Calculated properties

At the DFT-r2SCAN level, Al3CoNi12 [P4/mmm] shows a ρ of 8.05 g cm⁻³. According to DFT-r2SCAN, BaGa2Sr4 [Cmmm] has a ρ of 3.54 g cm⁻³. According to r2SCAN+rVV10, MoO2(HPO4)·H2O [P2_1/m] has a ρ of 2.92 g cm⁻³. At the DFT-r2SCAN level, NaClO4 [Pnma] shows a ρ of 2.67 g cm⁻³. As measured, NaClO4 (orthorhombic, Cmcm) has a density of 2.52 g/cm³.